Simulation summary

* Mo3Te4 in R-3, point defect V_Te⁰, site 6c at 0 0 0.21, Te-rich: r²SCAN formation energy 2.26 eV
* Sn3CdCs2Se8 in P2_12_12_1, point defect Co_Sn, site 4a at 0.23 0.43 0.98, in the growth that favours it most: r2SCAN+rVV10 with HSE06 band edges formation energy with Fermi level in mid gap 1.51 eV
* ZnZrCl6 in P-31c: HSE06 calculated layer band gap 4.66 eV
* Cu2Te in C2/m, (001)-oriented surface, terminated by Te over Cu: r2SCAN+rVV10 outer atoms move out from slab middle (Te) 0.00 Å
* Lu3B5O12 in Pmna, point defect H_i: r2SCAN with HSE06 band edges transition level above valence band (+1/-1) 5.02 eV, transition level below conduction band (+1/-1) 2.15 eV
* alpha-PbO in P4/nmm, neutral O vacancy, O-rich: r2SCAN+rVV10 unrelaxed formation energy 3.87 eV, change of net moment 0.0 μB
* chalcopyrite SnBeAs2, point defect Al_Sn, in the growth that favours it most: r2SCAN with HSE06 band edges formation energy with Fermi level in mid gap -0.16 eV
* Mg0.9Zn0.1SiAs2 in I-42d, chemically disordered alloy: HSE06 calculated band gap 1.82 eV